DFT results

crystal	space group	functional	result
hexagonal Zr<sub>2</sub>BeB<sub>3</sub>	P-6m2, #187	r2SCAN	shear modulus 190 GPa; Young's modulus 438 GPa
hexagonal LaPtAs	P-6m2, #187	r2SCAN+rVV10	formation energy -1.46 eV/atom
tetragonal HfCoGa<sub>5</sub>	P4/mmm, #123	r2SCAN	volume 15.7 Å³/atom
rhombohedral MgPb<sub>5</sub>	R-3, #148	r2SCAN	formation energy 0.02 eV/atom
triclinic MgV<sub>3</sub>O<sub>6</sub>	P1, #1	r2SCAN+U	net magnetic moment 0.50 μB/atom
orthorhombic NaRhGeO<sub>4</sub>	Pmmn, #59	r2SCAN	density 5.15 g/cm³; energy above competing phases -6 meV/atom; cohesive energy 4.69 eV/atom
trigonal Sn<sub>5</sub>As<sub>2</sub>Te<sub>8</sub>	P-3m1, #164	HSE06	theoretical band gap 0.00 eV
orthorhombic Li<sub>3</sub>B<sub>2</sub>O<sub>4</sub>F	Amm2, #38	r2SCAN	net magnetic moment 0.00 μB/atom
orthorhombic SrGeF	Pnma, #62	PET-MAD, harmonic, on a structure that the potential relaxed and DFT didn't	lowest optical phonon at Γ (negative if imaginary) by a learned potential -59 cm⁻¹; highest phonon at Γ without the LO shift by a learned potential 282 cm⁻¹; lowest phonon among the waves that double the cell (negative if imaginary) by a learned potential -50 cm⁻¹; most imaginary phonon (negative, or 0 if there is none) by a learned potential -59 cm⁻¹; top of the phonon spectrum by a learned potential 291 cm⁻¹
CaLa2TiO6	P21/c	PBE	volume 13.8 Å³/atom
monoclinic Ba<sub>3</sub>VO<sub>3</sub>(BO<sub>3</sub>)	P2<sub>1</sub>/c, #14	r2SCAN+U	formation energy -2.94 eV/atom
tetragonal LiOH	P4/nmm, #129	HSE06	theoretical band gap 6.04 eV